Calculated properties

MgSTe4Zn4 (space group #82) by hybrid DFT (HSE06) → ΔHf -0.7 eV atom⁻¹
AgNaTe (space group #216) by DFT (r2SCAN) → ΔHf -0.6 eV atom⁻¹
MgSe2Zr (space group #194) by SevenNet-l3i5 (machine-learned potential) → ΔHf -1.2 eV atom⁻¹
AlFeO2Sr6 (space group #225) by DFT (r2SCAN) (remark: doubtful) → ΔHf -1.0 eV atom⁻¹
FeHfNiSi2 (space group #119) by DFT (r2SCAN) → ΔHf -0.6 eV atom⁻¹
AuNb2 (space group #140) by hybrid DFT (HSE06) (remark: doubtful: it includes the strain energy of another functional's geometry) → ΔHf 0.1 eV atom⁻¹
Ti2AuB2 (space group Cmmm) by RPA@r2SCAN → ΔHf -0.7 eV atom⁻¹
Ga2HfTi3 (space group #164) by DFT-PBEsol → ΔHf -0.4 eV atom⁻¹